First-principles data

[MACE-MPA-0 (machine-learned potential)] Pb2BiAsO6 [P4/mmm]: lowest optical-branch frequency at the BZ center (negative for an imaginary mode) = -309.8 cm⁻¹
[GFN1-xTB (tight binding)] Si3Ge5 [P-43m], -1% biaxial strain in the (001) plane: lowest optical-branch frequency at the BZ center (negative for an imaginary mode) = 67.04 cm⁻¹
[MACE-MPA-0 (machine-learned potential)] SnPb7 [Pmm2]: lowest optical-branch frequency at the BZ center (negative for an imaginary mode) = 11.19 cm⁻¹
[MACE-MPA-0 (machine-learned potential)] Mg3Cu5O8 [Pm]: lowest optical-branch frequency at the BZ center (negative for an imaginary mode) = 69.42 cm⁻¹